DFT results

When a Ge atom occupying a Zn lattice site in GaInZnO4 (R3m, no. 160) (ordered host, defect charge +2, carrier scattering of phonons omitted, direction-averaged) is calculated with r2SCAN + T-matrix and Boltzmann transport (remark: this method missed its lab check on dopants that give free carriers; the defect's scattering is probably a little low; the real, disordered material conducts heat much less well), the lattice thermal conductivity at 300 K (1e17 defects/cm³) is 24.8 W/(m K), the lattice thermal conductivity at 300 K (1e18 defects/cm³) is 24.7 W/(m K), the lattice thermal conductivity at 300 K (1e19 defects/cm³) is 24.2 W/(m K), the lattice thermal conductivity at 300 K (1e20 defects/cm³) is 20.9 W/(m K) and the lattice thermal conductivity at 300 K (1e21 defects/cm³) is 13.0 W/(m K).

We ran HSE06 (partly with r2SCAN force constants) + T-matrix and Boltzmann transport on Se on Ge's site in diamond-cubic Ge (Fd-3m) (neutral, 1e20 defects/cm³) (remark: the same calculation in r2SCAN missed its lab check; rough, as its electronic state depends on the k-points; the force constants are rough) and found that its lattice thermal conductivity at 300 K (with only the defect's mass change) is 66.3 W/(m K) and its lattice thermal conductivity at 300 K (with only the defect's force-constant change) is 38.3 W/(m K).

We ran HSE06 (partly with r2SCAN force constants) + T-matrix and Boltzmann transport on a Ni atom occupying a C lattice site in zincblende SiC (q = +2, Ni relaxed off-site to a vacancy–interstitial-like geometry, no electron–phonon scattering, defect density 1e20 cm⁻³) (remark: the same calculation in r2SCAN missed its lab check on dopants that give free carriers; may not be converged in the phonon mesh; from a small supercell, whose images affect the defect strongly) and found that its lattice thermal conductivity at 300 K (with only the defect's mass change) is 277 W/(m K).

When a Hf atom occupying a Ga lattice site in β-Ga2O3 (1×10²⁰ defects per cm³ on octahedral gallium sites, each of charge +1, ignoring scattering by free electrons and holes, mean over crystal directions) is calculated with HSE06 (partly with r2SCAN force constants) + T-matrix and Boltzmann transport (remark: the same calculation in r2SCAN missed its lab check on dopants that give free carriers; the defect's scattering is probably a little low), the lattice thermal conductivity at 300 K (with only the defect's force-constant change) is 15.2 W/(m K).